First-principles data

Crystal & Symmetry & Case & Functional & Remark & Isotropic part of the surface stress tensor (positive for tension) [N/m] \\
\hline
tetragonal Tm3Al2 (101) & P42/mnm, No. 136 & outermost layer Al, subsurface Tm & r2SCAN & - & 0.5 \\
alpha-CuNb2O6 (010) & - & outermost layer a half layer of Cu, subsurface O, O, Nb, O, O, Nb, O, O and Cu & r2SCAN & - & -1.9 \\
Sr3Ti2VO9 & C2/m & (100) surface, ending in half a plane of O over SrTi & r2SCAN+U & - & 0.3 \\
NaMo6Cl13 & P-1 & (100) surface, ending in Na over Cl & r2SCAN+U+rVV10 & - & 0.0 \\
orthorhombic DySI (013) & Pmmn, No. 59 & outermost layer I, subsurface Dy, I, S, S and Dy & r2SCAN+rVV10 & 4f levels left out & 0.2 \\
PbSnTe2 & P4/mmm & (110) surface, ending in PbSnTe2 over PbSnTe2 & r2SCAN+rVV10 & - & 0.0 \\
triclinic Rb2Li2GeO4 (010) & P-1, No. 2 & outermost layer O, subsurface Rb & r2SCAN & - & 0.1 \\
hexagonal Ti5Si3 (10-10) & P63/mcm, No. 193 & outermost layer Si, subsurface Ti & r2SCAN & - & 3.2 \\
tetragonal Y5Ga3 (101) & P4/ncc, No. 130 & outermost layer Y, subsurface a half layer of Ga, Y and 2 Ga & r2SCAN & - & 0.5 \\
cubic NbCoRuZn (100) & F-43m, No. 216 & outermost layer a half layer of CoRu, subsurface NbZn & r2SCAN & - & 2.3 \\
tetragonal FeGa5 (110) & I4/mcm, No. 140 & outermost layer a half layer of Ga, subsurface Ga & r2SCAN & - & 0.5 \\
Ba2SnTe5 & Pnma & (011) surface, ending in Ba over 2 Te & r2SCAN+rVV10 & - & 0.4 \\
PtPb3Bi & P42/mnm & (100) surface, ending in Pb over Bi and Pb & r2SCAN+rVV10 & - & 0.8 \\
Hf3TaC4 & R-3m & (01-18) surface, ending in Hf3TaC4 over Hf3TaC4 & r2SCAN & - & 3.2 \\
Ba7Al13 & P-3m1 & (0001) surface, ending in half a plane of Ba over Al & r2SCAN & - & 0.4 \\
tetragonal Ti5Si4 (100) & P41212, No. 92 & outermost layer Si, subsurface a half layer of Ti and Ti2Si & r2SCAN & - & 2.1 \\